Relaxed structures from a DFT study of Au at the coincidence interface of Cu(111) with Ta-terminated trigonal Ta2N(0001)

They can include metastable forms and reference structures, such as a clean host or a free molecule. Learned potentials proposed many of the starting structures, and made any amorphous part.

A periodic cell (AuCu90N18Ta36), relaxed in r2SCAN with the first 31 atoms held:
145
Lattice="8.849 2.1896 0 -6.3207 6.5687 0 0 0 24.4581" pbc="T T T"
N 0.414 4.614 19.546
N 3.371 5.349 19.546
N 1.256 7.543 19.546
N -0.437 1.718 19.59
N 2.528 2.434 19.555
N 5.494 3.158 19.59
N -2.545 3.871 19.59
N -4.647 6.081 19.555
N -1.689 6.802 19.555
Ta 1.271 1.219 20.847
Ta 4.208 1.929 20.847
Ta -2.966 5.6 20.847
Ta 7.206 2.64 20.903
Ta -0.844 3.46 20.903
Ta 2.095 4.14 20.853
Ta 4.999 4.837 20.903
Ta 0.005 6.324 20.853
Ta 2.941 7.042 20.853
Cu 0.53 4.938 23.033
Cu 3.032 5.288 23.033
Cu -3.376 7.295 23.031
Cu 1.479 7.28 23.033
Cu 0.284 0.52 23.115
Cu 1.645 2.766 23.072
Cu 4.096 3.133 23.115
Cu -1.868 5.094 23.115
Cu -4.493 5.151 23.072
Cu -0.961 7.4 23.072
Cu -0.794 2.678 23.284
Cu 6.504 2.988 23.284
Cu 5.651 5.271 23.284
Cu 2.956 2.182 0.713
Cu 1.735 4.364 0.676
Cu 0.377 6.528 0.676
Cu -4.64 6.582 0.714
Cu -2.124 6.561 0.713
Cu 2.929 6.622 0.676
Cu 0.461 2.138 0.804
Cu 5.406 2.176 0.804
Cu 7.938 2.178 0.756
Cu -0.807 4.329 0.755
Cu -3.355 4.443 0.803
Cu 4.23 4.439 0.755
Cu 6.737 4.379 0.881
Cu 4.195 1.448 2.818
Cu -0.838 1.45 2.845
Cu 1.694 1.454 2.819
Cu 2.945 3.647 2.786
Cu 5.457 3.642 2.844
Cu -2.112 3.664 2.845
Cu 0.43 3.653 2.806
Cu -0.851 5.837 2.787
Cu 1.68 5.838 2.757
Cu 4.197 5.85 2.805
Cu -3.381 5.854 2.819
Cu 0.411 8.012 2.805
Cu 2.943 8.03 2.787
Cu 0.412 0.718 4.872
Cu 2.941 0.728 4.867
Cu -0.851 2.921 4.878
Cu 1.671 2.918 4.863
Cu 4.199 2.923 4.872
Cu 6.738 2.915 4.877
Cu -4.641 5.101 4.862
Cu -2.106 5.11 4.872
Cu 0.415 5.113 4.863
Cu 2.936 5.105 4.862
Cu 5.467 5.104 4.877
Cu -0.848 7.302 4.862
Cu 1.681 7.292 4.861
Cu 0.391 2.184 6.923
Cu 2.949 2.197 6.9
Cu 5.477 2.205 6.924
Cu 7.975 2.185 6.948
Cu 1.679 4.348 6.927
Cu -3.369 4.358 6.923
Cu -0.841 4.356 6.949
Cu 4.214 4.394 6.949
Cu 6.732 4.375 6.942
Cu -4.658 6.567 6.899
Cu -2.111 6.552 6.9
Cu 0.386 6.577 6.927
Cu 2.963 6.581 6.926
Cu 4.242 1.427 8.896
Cu 1.68 1.503 8.897
Cu -3.426 5.816 8.896
Cu -0.874 1.483 9.027
Cu -2.132 3.614 9.026
Cu 3.06 3.619 9.019
Cu 5.5 3.649 9.027
Cu -0.939 5.742 9.02
Cu 2.9 8.144 9.018
Cu 0.419 3.569 9.093
Au 1.673 5.836 9.09
Cu 4.264 5.881 9.091
Cu 0.34 8.056 9.093
Cu 2.942 0.728 10.769
Cu 0.512 1.129 11.103
Cu 4.497 2.634 11.103
Cu 2.07 2.997 11.143
Cu -2.513 4.995 11.102
Cu -4.911 5.415 11.14
Cu -0.982 6.918 11.142
Cu 6.892 2.937 11.184
Cu -0.949 3.05 11.183
Cu 5.397 4.961 11.181
Cu 0.469 4.951 11.258
Cu 3.043 5.242 11.257
Cu 1.51 7.328 11.257
Ta 2.934 0.734 13.261
Ta 5.912 1.484 13.363
Ta 0.798 2.937 13.361
Ta 3.754 3.671 13.355
Ta 6.727 4.383 13.402
Ta -1.25 5.123 13.356
Ta 1.672 5.841 13.42
Ta 4.626 6.538 13.36
Ta 2.51 8.731 13.358
N 2.514 2.419 14.636
N -4.631 6.091 14.636
N -1.712 6.827 14.635
N -0.428 1.693 14.659
N 5.451 3.169 14.66
N -2.532 3.91 14.66
N 0.406 4.622 14.689
N 3.365 5.357 14.689
N 1.249 7.551 14.688
Ta 1.255 1.22 15.922
Ta 4.199 1.951 15.922
Ta 7.15 2.684 15.944
Ta -0.856 3.411 15.943
Ta 2.097 4.135 15.942
Ta 5.047 4.873 15.943
Ta -2.96 5.607 15.922
Ta -0.017 6.334 15.943
Ta 2.943 7.066 15.943
Ta 5.891 1.459 18.29
Ta 8.844 2.19 18.291
Ta 0.834 2.909 18.289
Ta 3.791 3.64 18.292
Ta 6.736 4.373 18.313
Ta -1.276 5.1 18.291
Ta 1.679 5.834 18.281
Ta 4.634 6.562 18.29
Ta -3.376 7.293 18.281

A periodic cell (AuCu90N18Ta36), relaxed in r2SCAN with the first 31 atoms held:
145
Lattice="8.849 2.1896 0 -6.3207 6.5687 0 0 0 24.4581" pbc="T T T"
N 0.414 4.614 19.546
N 3.371 5.349 19.546
N 1.256 7.543 19.546
N -0.437 1.718 19.59
N 2.528 2.434 19.555
N 5.494 3.158 19.59
N -2.545 3.871 19.59
N -4.647 6.081 19.555
N -1.689 6.802 19.555
Ta 1.271 1.219 20.847
Ta 4.208 1.929 20.847
Ta -2.966 5.6 20.847
Ta 7.206 2.64 20.903
Ta -0.844 3.46 20.903
Ta 2.095 4.14 20.853
Ta 4.999 4.837 20.903
Ta 0.005 6.324 20.853
Ta 2.941 7.042 20.853
Cu 0.53 4.938 23.033
Cu 3.032 5.288 23.033
Cu -3.376 7.295 23.031
Cu 1.479 7.28 23.033
Cu 0.284 0.52 23.115
Cu 1.645 2.766 23.072
Cu 4.096 3.133 23.115
Cu -1.868 5.094 23.115
Cu -4.493 5.151 23.072
Cu -0.961 7.4 23.072
Cu -0.794 2.678 23.284
Cu 6.504 2.988 23.284
Cu 5.651 5.271 23.284
Cu 2.959 2.176 0.714
Cu 1.738 4.357 0.675
Cu 0.38 6.52 0.676
Cu -4.638 6.575 0.713
Cu -2.121 6.554 0.714
Cu 2.932 6.615 0.676
Cu 0.465 2.131 0.802
Cu 5.409 2.168 0.804
Cu 7.94 2.17 0.754
Cu -0.804 4.322 0.754
Cu -3.354 4.437 0.804
Cu 4.232 4.433 0.755
Cu 6.739 4.372 0.879
Cu -0.834 1.436 2.839
Cu 1.7 1.443 2.818
Cu 4.201 1.434 2.819
Cu 0.435 3.641 2.803
Cu 2.952 3.634 2.789
Cu 5.463 3.628 2.842
Cu -2.109 3.652 2.841
Cu -3.379 5.845 2.819
Cu -0.846 5.823 2.786
Cu 1.685 5.824 2.758
Cu 4.201 5.837 2.806
Cu 0.416 7.997 2.805
Cu 2.948 8.017 2.786
Cu 0.419 0.701 4.865
Cu -0.846 2.902 4.866
Cu 1.68 2.907 4.863
Cu 4.209 2.902 4.875
Cu 6.746 2.894 4.873
Cu -4.639 5.082 4.864
Cu -2.106 5.095 4.865
Cu 0.424 5.097 4.863
Cu 2.944 5.087 4.867
Cu 5.473 5.083 4.874
Cu -3.374 7.283 4.872
Cu -0.836 7.279 4.865
Cu 1.691 7.269 4.864
Cu 0.402 2.159 6.903
Cu 2.95 2.187 6.905
Cu 5.491 2.175 6.923
Cu 7.988 2.155 6.939
Cu -3.367 4.332 6.911
Cu -0.839 4.34 6.922
Cu 6.741 4.349 6.934
Cu 1.69 4.359 6.949
Cu -4.651 6.538 6.897
Cu -2.101 6.538 6.897
Cu 4.219 4.368 6.952
Cu 0.422 6.543 6.952
Cu 2.953 6.544 6.955
Cu 4.242 1.426 8.895
Cu 1.683 1.466 8.891
Cu -3.405 5.777 8.881
Cu -0.865 1.437 9.007
Cu -2.124 3.593 9.003
Cu 0.447 3.561 8.98
Cu 5.502 3.622 9.019
Cu 3.022 3.654 9.022
Cu -0.879 5.744 8.967
Cu 1.705 5.829 9.024
Cu 2.886 8.057 9
Cu 4.221 5.856 9.064
Cu 0.375 7.982 9.062
Cu -3.37 7.232 10.758
Cu 0.516 1.03 11.074
Cu 4.473 2.655 11.096
Cu -0.982 2.906 11.139
Cu 2.093 2.889 11.141
Cu -2.461 4.965 11.09
Cu -4.865 5.34 11.096
Cu -0.991 6.995 11.093
Cu 6.861 2.876 11.171
Au 0.461 4.925 11.171
Cu 5.394 4.957 11.165
Cu 3.055 5.2 11.199
Cu 1.577 7.324 11.192
Ta 2.93 0.744 13.254
Ta 2.511 8.723 13.35
Ta 5.909 1.481 13.363
Ta 0.796 2.919 13.365
Ta 3.753 3.671 13.358
Ta 6.721 4.376 13.395
Ta -1.269 5.133 13.378
Ta 1.696 5.853 13.426
Ta 4.628 6.537 13.35
N 2.512 2.418 14.64
N -4.63 6.091 14.634
N -1.717 6.83 14.642
N -0.43 1.687 14.657
N 5.45 3.165 14.661
N -2.535 3.907 14.661
N 0.411 4.621 14.673
N 3.37 5.359 14.693
N 1.251 7.551 14.69
Ta 1.254 1.219 15.925
Ta 4.198 1.949 15.925
Ta 7.152 2.683 15.944
Ta -0.854 3.412 15.939
Ta 2.094 4.135 15.941
Ta 5.049 4.873 15.944
Ta -2.962 5.607 15.927
Ta -0.015 6.331 15.941
Ta 2.944 7.067 15.948
Ta 5.891 1.459 18.29
Ta 8.844 2.19 18.292
Ta 0.835 2.909 18.289
Ta 3.791 3.64 18.291
Ta 6.737 4.373 18.313
Ta -1.276 5.1 18.291
Ta 1.679 5.834 18.282
Ta 4.634 6.561 18.292
Ta -3.377 7.292 18.283

A periodic cell (AuCu90N18Ta36), relaxed in r2SCAN with the first 31 atoms held:
145
Lattice="8.849 2.1896 0 -6.3207 6.5687 0 0 0 24.4581" pbc="T T T"
N 0.414 4.614 19.546
N 3.371 5.349 19.546
N 1.256 7.543 19.546
N -0.437 1.718 19.59
N 2.528 2.434 19.555
N 5.494 3.158 19.59
N -2.545 3.871 19.59
N -4.647 6.081 19.555
N -1.689 6.802 19.555
Ta 1.271 1.219 20.847
Ta 4.208 1.929 20.847
Ta -2.966 5.6 20.847
Ta 7.206 2.64 20.903
Ta -0.844 3.46 20.903
Ta 2.095 4.14 20.853
Ta 4.999 4.837 20.903
Ta 0.005 6.324 20.853
Ta 2.941 7.042 20.853
Cu 0.53 4.938 23.033
Cu 3.032 5.288 23.033
Cu -3.376 7.295 23.031
Cu 1.479 7.28 23.033
Cu 0.284 0.52 23.115
Cu 1.645 2.766 23.072
Cu 4.096 3.133 23.115
Cu -1.868 5.094 23.115
Cu -4.493 5.151 23.072
Cu -0.961 7.4 23.072
Cu -0.794 2.678 23.284
Cu 6.504 2.988 23.284
Cu 5.651 5.271 23.284
Cu 2.96 2.175 0.714
Cu 1.738 4.357 0.676
Cu 0.38 6.521 0.678
Cu -4.639 6.575 0.714
Cu -2.121 6.554 0.715
Cu 2.932 6.615 0.677
Cu 0.465 2.131 0.802
Cu 5.41 2.167 0.806
Cu 7.939 2.17 0.755
Cu -0.804 4.323 0.754
Cu -3.354 4.437 0.804
Cu 4.233 4.432 0.755
Cu 6.739 4.372 0.879
Cu -0.834 1.438 2.838
Cu 1.7 1.444 2.816
Cu 4.203 1.434 2.823
Cu 0.436 3.642 2.804
Cu 2.953 3.635 2.788
Cu 5.464 3.629 2.844
Cu -2.109 3.654 2.84
Cu -3.379 5.845 2.82
Cu -0.846 5.825 2.79
Cu 1.686 5.823 2.76
Cu 4.202 5.836 2.806
Cu 0.417 7.996 2.81
Cu 2.946 8.015 2.787
Cu 0.418 0.697 4.859
Cu -0.846 2.904 4.865
Cu 1.682 2.908 4.861
Cu 4.211 2.903 4.876
Cu 6.747 2.894 4.876
Cu -4.641 5.077 4.861
Cu -2.108 5.096 4.869
Cu 0.424 5.099 4.867
Cu 2.948 5.088 4.867
Cu 5.477 5.084 4.874
Cu -3.376 7.283 4.87
Cu -0.836 7.279 4.875
Cu 1.689 7.265 4.873
Cu 0.406 2.14 6.881
Cu 7.984 2.149 6.942
Cu 2.956 2.187 6.905
Cu 5.492 2.177 6.928
Cu -3.373 4.331 6.917
Cu 6.742 4.35 6.938
Cu -0.854 4.35 6.916
Cu 1.711 4.375 6.931
Cu -4.655 6.522 6.886
Cu -2.109 6.539 6.903
Cu 4.228 4.37 6.954
Cu 0.416 6.543 6.977
Cu 2.947 6.541 6.969
Cu 1.711 1.387 8.875
Cu 4.251 1.419 8.899
Cu -3.421 5.775 8.897
Cu -0.893 1.394 9.017
Cu -2.175 3.592 9.03
Cu 5.507 3.616 9.028
Cu 3.085 3.65 9.041
Cu -0.912 5.768 9.01
Cu 2.871 8.049 9.012
Au 0.467 3.578 9.103
Cu 1.698 5.864 9.097
Cu 4.208 5.866 9.083
Cu 0.359 7.981 9.093
Cu -3.351 7.268 10.771
Cu 0.532 1.14 11.102
Cu 4.532 2.606 11.117
Cu -2.52 4.976 11.114
Cu -4.915 5.415 11.131
Cu -0.962 6.893 11.147
Cu 6.918 2.921 11.191
Cu -0.976 3.049 11.234
Cu 2.136 2.978 11.19
Cu 5.372 4.94 11.176
Cu 3.019 5.26 11.213
Cu 1.519 7.299 11.21
Cu 0.505 4.96 11.274
Ta 2.928 0.745 13.259
Ta 2.508 8.734 13.349
Ta 5.911 1.486 13.365
Ta 0.798 2.942 13.372
Ta 3.753 3.681 13.352
Ta 6.718 4.384 13.405
Ta -1.249 5.13 13.362
Ta 1.676 5.851 13.414
Ta 4.623 6.543 13.356
N 2.515 2.424 14.638
N -4.634 6.096 14.633
N -1.715 6.833 14.635
N -0.431 1.694 14.657
N 5.446 3.169 14.662
N -2.535 3.914 14.659
N 0.408 4.63 14.69
N 3.364 5.362 14.689
N 1.25 7.556 14.688
Ta 1.253 1.223 15.922
Ta 4.197 1.953 15.923
Ta 7.15 2.687 15.944
Ta -0.857 3.414 15.942
Ta 2.096 4.139 15.942
Ta 5.046 4.876 15.943
Ta -2.962 5.61 15.921
Ta -0.018 6.337 15.943
Ta 2.942 7.07 15.943
Ta 5.891 1.46 18.29
Ta 8.844 2.191 18.292
Ta 0.834 2.91 18.288
Ta 3.791 3.641 18.292
Ta 6.736 4.374 18.313
Ta -1.276 5.101 18.29
Ta 1.679 5.835 18.282
Ta 4.634 6.563 18.29
Ta -3.377 7.293 18.282

A periodic cell (AuCu90N18Ta36), relaxed in r2SCAN with the first 31 atoms held:
145
Lattice="8.849 2.1896 0 -6.3207 6.5687 0 0 0 24.4581" pbc="T T T"
N 0.414 4.614 19.546
N 3.371 5.349 19.546
N 1.256 7.543 19.546
N -0.437 1.718 19.59
N 2.528 2.434 19.555
N 5.494 3.158 19.59
N -2.545 3.871 19.59
N -4.647 6.081 19.555
N -1.689 6.802 19.555
Ta 1.271 1.219 20.847
Ta 4.208 1.929 20.847
Ta -2.966 5.6 20.847
Ta 7.206 2.64 20.903
Ta -0.844 3.46 20.903
Ta 2.095 4.14 20.853
Ta 4.999 4.837 20.903
Ta 0.005 6.324 20.853
Ta 2.941 7.042 20.853
Cu 0.53 4.938 23.033
Cu 3.032 5.288 23.033
Cu -3.376 7.295 23.031
Cu 1.479 7.28 23.033
Cu 0.284 0.52 23.115
Cu 1.645 2.766 23.072
Cu 4.096 3.133 23.115
Cu -1.868 5.094 23.115
Cu -4.493 5.151 23.072
Cu -0.961 7.4 23.072
Cu -0.794 2.678 23.284
Cu 6.504 2.988 23.284
Cu 5.651 5.271 23.284
Cu 2.952 2.177 0.714
Cu 1.73 4.357 0.678
Cu 0.372 6.519 0.675
Cu -4.646 6.575 0.715
Cu -2.129 6.553 0.713
Cu 2.924 6.615 0.678
Cu 0.457 2.131 0.803
Cu 5.402 2.168 0.802
Cu 7.933 2.169 0.754
Cu -0.812 4.321 0.754
Cu -3.364 4.436 0.805
Cu 4.224 4.432 0.758
Cu 6.731 4.371 0.878
Cu -0.848 1.435 2.838
Cu 1.686 1.447 2.819
Cu 4.188 1.435 2.817
Cu 0.421 3.641 2.805
Cu 2.936 3.636 2.794
Cu 5.449 3.627 2.842
Cu -2.125 3.65 2.839
Cu -3.393 5.845 2.818
Cu -0.86 5.822 2.786
Cu 1.672 5.824 2.762
Cu 4.185 5.837 2.812
Cu 0.404 7.995 2.803
Cu 2.934 8.017 2.789
Cu 0.4 0.706 4.866
Cu -0.866 2.894 4.863
Cu 1.656 2.912 4.873
Cu 4.189 2.903 4.874
Cu 6.726 2.89 4.87
Cu -4.658 5.082 4.868
Cu -2.127 5.091 4.862
Cu 0.407 5.095 4.866
Cu 2.922 5.089 4.882
Cu 5.453 5.082 4.875
Cu -3.397 7.286 4.866
Cu -0.856 7.278 4.861
Cu 1.675 7.271 4.868
Cu 0.38 2.166 6.923
Cu 2.922 2.192 6.902
Cu 5.464 2.172 6.918
Cu 7.966 2.164 6.942
Cu -3.394 4.327 6.917
Cu -0.86 4.304 6.895
Cu 6.713 4.338 6.935
Cu -4.684 6.541 6.893
Cu -2.147 6.543 6.877
Cu 0.42 6.553 6.935
Cu 1.662 4.36 6.982
Cu 4.196 4.369 6.956
Cu 2.931 6.545 6.976
Cu 1.665 1.454 8.893
Cu 4.197 1.455 8.894
Cu -3.504 5.773 8.894
Cu -0.881 1.453 9.022
Cu -2.199 3.53 9.028
Cu 5.47 3.604 9.026
Cu 3.014 3.654 9.026
Cu 2.842 8.066 9.016
Cu 0.484 3.53 9.106
Au -0.891 5.707 9.055
Cu 1.714 5.817 9.096
Cu 4.186 5.85 9.086
Cu 0.363 8.025 9.08
Cu -3.392 7.248 10.767
Cu 0.506 1.131 11.099
Cu 4.502 2.589 11.119
Cu 2.096 2.962 11.147
Cu -2.571 4.947 11.141
Cu -4.959 5.396 11.135
Cu 6.9 2.917 11.184
Cu -0.959 3.051 11.176
Cu 0.523 4.923 11.243
Cu 5.365 4.911 11.177
Cu 3.012 5.236 11.213
Cu 1.485 7.286 11.207
Cu -1.003 6.881 11.263
Ta 2.943 0.746 13.259
Ta 5.919 1.5 13.392
Ta -2.119 2.202 13.394
Ta 0.802 2.941 13.356
Ta 3.754 3.681 13.352
Ta -1.243 5.12 13.367
Ta 1.679 5.848 13.407
Ta 4.628 6.542 13.355
Ta 2.51 8.732 13.351
N 2.516 2.425 14.636
N -4.629 6.097 14.63
N -1.711 6.83 14.639
N -0.424 1.697 14.655
N 5.45 3.185 14.664
N -2.532 3.912 14.661
N 0.416 4.626 14.688
N 3.365 5.362 14.686
N 1.259 7.552 14.69
Ta 1.258 1.224 15.92
Ta 4.201 1.955 15.924
Ta 7.155 2.689 15.944
Ta -0.853 3.414 15.942
Ta 2.099 4.139 15.942
Ta 5.051 4.877 15.943
Ta -2.959 5.612 15.922
Ta -0.014 6.338 15.942
Ta 2.945 7.07 15.942
Ta 5.892 1.46 18.289
Ta 8.845 2.191 18.291
Ta 0.835 2.91 18.288
Ta 3.792 3.641 18.292
Ta 6.737 4.374 18.314
Ta -1.275 5.101 18.29
Ta 1.679 5.834 18.282
Ta 4.635 6.563 18.291
Ta -3.376 7.293 18.282

A periodic cell (AuCu90N18Ta36), relaxed in r2SCAN with the first 31 atoms held:
145
Lattice="8.849 2.1896 0 -6.3207 6.5687 0 0 0 24.4581" pbc="T T T"
N 0.414 4.614 19.546
N 3.371 5.349 19.546
N 1.256 7.543 19.546
N -0.437 1.718 19.59
N 2.528 2.434 19.555
N 5.494 3.158 19.59
N -2.545 3.871 19.59
N -4.647 6.081 19.555
N -1.689 6.802 19.555
Ta 1.271 1.219 20.847
Ta 4.208 1.929 20.847
Ta -2.966 5.6 20.847
Ta 7.206 2.64 20.903
Ta -0.844 3.46 20.903
Ta 2.095 4.14 20.853
Ta 4.999 4.837 20.903
Ta 0.005 6.324 20.853
Ta 2.941 7.042 20.853
Cu 0.53 4.938 23.033
Cu 3.032 5.288 23.033
Cu -3.376 7.295 23.031
Cu 1.479 7.28 23.033
Cu 0.284 0.52 23.115
Cu 1.645 2.766 23.072
Cu 4.096 3.133 23.115
Cu -1.868 5.094 23.115
Cu -4.493 5.151 23.072
Cu -0.961 7.4 23.072
Cu -0.794 2.678 23.284
Cu 6.504 2.988 23.284
Cu 5.651 5.271 23.284
Cu 2.962 2.18 0.713
Cu 1.74 4.362 0.675
Cu 0.382 6.524 0.676
Cu -4.636 6.579 0.714
Cu -2.119 6.558 0.715
Cu 2.933 6.62 0.677
Cu 0.468 2.136 0.801
Cu 5.411 2.172 0.803
Cu 7.943 2.175 0.754
Cu -0.801 4.327 0.754
Cu -3.351 4.441 0.804
Cu 4.234 4.438 0.754
Cu 6.742 4.377 0.877
Cu -0.827 1.446 2.837
Cu 4.205 1.441 2.818
Cu 1.707 1.452 2.817
Cu 0.441 3.649 2.804
Cu 2.955 3.645 2.786
Cu 5.467 3.638 2.837
Cu -2.104 3.66 2.841
Cu -3.374 5.85 2.823
Cu -0.843 5.83 2.789
Cu 1.687 5.831 2.76
Cu 4.203 5.847 2.807
Cu 0.42 8.004 2.803
Cu 2.951 8.025 2.787
Cu 0.429 0.716 4.862
Cu -0.837 2.917 4.867
Cu 1.691 2.919 4.864
Cu 4.215 2.916 4.864
Cu 6.753 2.908 4.861
Cu -4.637 5.093 4.87
Cu -2.098 5.1 4.874
Cu 0.428 5.103 4.87
Cu 2.945 5.101 4.871
Cu 5.477 5.098 4.869
Cu -3.365 7.291 4.873
Cu -0.831 7.287 4.862
Cu 1.694 7.28 4.863
Cu 0.42 2.189 6.901
Cu 2.97 2.197 6.897
Cu 5.499 2.189 6.9
Cu 8 2.176 6.921
Cu -3.366 4.348 6.922
Cu 4.223 4.387 6.938
Cu 6.747 4.371 6.919
Cu -2.088 6.54 6.903
Cu -4.645 6.556 6.9
Cu -0.83 4.349 6.95
Cu 1.692 4.368 6.963
Cu 0.427 6.541 6.951
Cu 2.948 6.559 6.966
Cu 4.268 1.427 8.882
Cu 1.697 1.5 8.881
Cu -3.405 5.806 8.892
Cu -0.819 1.494 8.954
Cu -2.122 3.615 9.022
Cu 5.498 3.648 8.979
Cu 3.032 3.666 9.002
Cu -0.859 5.739 9.02
Cu 0.396 7.96 8.99
Cu 2.894 8.08 9.001
Cu 0.464 3.617 9.066
Cu 1.693 5.812 9.064
Cu 4.216 5.881 9.065
Cu 2.953 0.735 10.755
Cu 0.573 1.101 11.095
Cu 4.359 2.696 11.057
Au 6.867 2.895 11.14
Cu 1.99 3.022 11.109
Cu -2.447 5.036 11.081
Cu -4.857 5.377 11.106
Cu -0.962 6.984 11.117
Cu -0.893 3.085 11.181
Cu 0.471 5.003 11.191
Cu 5.382 5.05 11.176
Cu 3.024 5.209 11.193
Cu 1.592 7.211 11.164
Ta 2.929 0.734 13.252
Ta -1.241 5.128 13.345
Ta 5.9 1.465 13.396
Ta -2.12 2.219 13.431
Ta 0.801 2.936 13.368
Ta 3.748 3.678 13.355
Ta 1.676 5.834 13.4
Ta 4.623 6.541 13.356
Ta 2.521 8.713 13.358
N 2.516 2.415 14.635
N -4.628 6.092 14.637
N -1.719 6.82 14.641
N -0.422 1.687 14.657
N 5.445 3.171 14.657
N -2.532 3.926 14.664
N 0.408 4.624 14.688
N 3.363 5.36 14.688
N 1.252 7.54 14.688
Ta 1.253 1.22 15.921
Ta 4.199 1.953 15.921
Ta 7.15 2.684 15.939
Ta -0.855 3.41 15.942
Ta 2.098 4.134 15.94
Ta 5.048 4.87 15.941
Ta -2.959 5.607 15.924
Ta -0.014 6.332 15.943
Ta 2.94 7.065 15.941
Ta 5.892 1.46 18.288
Ta 8.844 2.19 18.29
Ta 0.834 2.91 18.288
Ta 3.791 3.641 18.291
Ta 6.736 4.373 18.311
Ta -1.276 5.099 18.292
Ta 1.679 5.834 18.281
Ta 4.633 6.562 18.29
Ta -3.377 7.293 18.282

A periodic cell (AuCu90N18Ta36), relaxed in r2SCAN with the first 31 atoms held:
145
Lattice="8.849 2.1896 0 -6.3207 6.5687 0 0 0 24.4581" pbc="T T T"
N 0.414 4.614 19.546
N 3.371 5.349 19.546
N 1.256 7.543 19.546
N -0.437 1.718 19.59
N 2.528 2.434 19.555
N 5.494 3.158 19.59
N -2.545 3.871 19.59
N -4.647 6.081 19.555
N -1.689 6.802 19.555
Ta 1.271 1.219 20.847
Ta 4.208 1.929 20.847
Ta -2.966 5.6 20.847
Ta 7.206 2.64 20.903
Ta -0.844 3.46 20.903
Ta 2.095 4.14 20.853
Ta 4.999 4.837 20.903
Ta 0.005 6.324 20.853
Ta 2.941 7.042 20.853
Cu 0.53 4.938 23.033
Cu 3.032 5.288 23.033
Cu -3.376 7.295 23.031
Cu 1.479 7.28 23.033
Cu 0.284 0.52 23.115
Cu 1.645 2.766 23.072
Cu 4.096 3.133 23.115
Cu -1.868 5.094 23.115
Cu -4.493 5.151 23.072
Cu -0.961 7.4 23.072
Cu -0.794 2.678 23.284
Cu 6.504 2.988 23.284
Cu 5.651 5.271 23.284
Cu 2.962 2.182 0.713
Cu 1.741 4.366 0.676
Cu 0.382 6.529 0.678
Cu -4.637 6.583 0.715
Cu -2.119 6.561 0.714
Cu 2.934 6.624 0.677
Cu 0.467 2.14 0.803
Cu 5.412 2.174 0.805
Cu 7.942 2.179 0.757
Cu -0.8 4.331 0.753
Cu -3.351 4.445 0.801
Cu 4.235 4.44 0.753
Cu -2.107 2.19 0.878
Cu 4.205 1.444 2.819
Cu -0.829 1.453 2.842
Cu 1.704 1.457 2.818
Cu 2.956 3.648 2.785
Cu 5.468 3.641 2.837
Cu -2.101 3.668 2.837
Cu 0.441 3.657 2.804
Cu -0.842 5.838 2.788
Cu 1.689 5.84 2.761
Cu -3.376 5.854 2.819
Cu 4.205 5.852 2.803
Cu 0.42 8.011 2.81
Cu 2.949 8.031 2.791
Cu 0.424 0.722 4.869
Cu -0.836 2.927 4.87
Cu 1.686 2.927 4.861
Cu 4.217 2.918 4.862
Cu 6.753 2.915 4.874
Cu -4.638 5.098 4.867
Cu -2.099 5.114 4.868
Cu 0.428 5.12 4.868
Cu 2.948 5.108 4.861
Cu 5.486 5.105 4.859
Cu -3.37 7.295 4.868
Cu -0.83 7.298 4.873
Cu 1.693 7.29 4.878
Cu -2.094 2.186 6.93
Cu 0.413 2.192 6.911
Cu 2.961 2.2 6.886
Cu 5.5 2.2 6.922
Cu 7.994 2.182 6.949
Cu -3.359 4.354 6.905
Cu -0.831 4.367 6.938
Cu 1.687 4.389 6.94
Cu 4.245 4.398 6.908
Cu -4.651 6.556 6.899
Cu -2.093 6.558 6.903
Cu 0.426 6.566 6.979
Cu 2.952 6.559 6.971
Cu 4.258 1.449 8.893
Cu 1.695 1.474 8.88
Cu 3.062 3.709 8.902
Cu -3.399 5.795 8.872
Cu -0.846 1.479 9.006
Cu -2.112 3.612 9.006
Cu 0.452 3.627 9.024
Cu 5.519 3.645 9.014
Cu -0.867 5.751 9.012
Cu 2.881 8.071 9.011
Cu 1.684 5.841 9.082
Cu 4.233 5.885 9.059
Cu 0.375 8.006 9.084
Cu -3.308 7.215 10.76
Cu 0.495 1.009 11.067
Cu 4.6 2.609 11.122
Au 2.089 2.991 11.106
Cu -2.448 4.964 11.082
Cu -4.85 5.384 11.107
Cu -0.936 6.916 11.135
Cu 6.93 2.934 11.171
Cu -0.903 3.027 11.159
Cu 0.458 5.006 11.187
Cu 5.406 4.964 11.154
Cu 3.05 5.34 11.208
Cu 1.551 7.323 11.199
Ta 2.928 0.726 13.266
Ta 5.914 1.483 13.366
Ta 0.768 2.934 13.4
Ta 3.764 3.686 13.359
Ta 6.72 4.387 13.384
Ta -1.25 5.123 13.354
Ta 1.666 5.843 13.4
Ta 4.625 6.536 13.352
Ta 2.503 8.721 13.36
N 2.515 2.421 14.627
N -4.634 6.088 14.636
N -1.715 6.827 14.633
N -0.442 1.686 14.666
N 5.451 3.172 14.658
N -2.536 3.909 14.66
N 0.403 4.627 14.694
N 3.358 5.362 14.688
N 1.248 7.543 14.688
Ta 1.254 1.22 15.922
Ta 4.193 1.951 15.92
Ta 7.147 2.686 15.944
Ta -0.862 3.411 15.95
Ta 2.094 4.134 15.942
Ta 5.045 4.872 15.944
Ta -2.963 5.608 15.922
Ta -0.02 6.334 15.943
Ta 2.941 7.065 15.943
Ta 5.89 1.459 18.289
Ta 8.844 2.19 18.291
Ta 0.834 2.909 18.288
Ta 3.791 3.64 18.291
Ta 6.735 4.372 18.315
Ta -1.277 5.1 18.292
Ta 1.679 5.833 18.282
Ta 4.634 6.562 18.29
Ta -3.377 7.292 18.282
